Computed values

Formula	Space group	Theory	ΔE<sub>f</sub> [eV/atom]
Cd<sub>2</sub>Mg<sub>5</sub>O<sub>7</sub>	No. 160	DFT-PBEsol	-2.13
Ba2PbO4	Pbam	SevenNet-l3i5 (machine-learned potential)	-1.94
HfPd<sub>2</sub>	No. 70	DFT-PBEsol	-0.82
TiW<sub>2</sub>Ir	No. 131	DFT (r2SCAN)	-0.31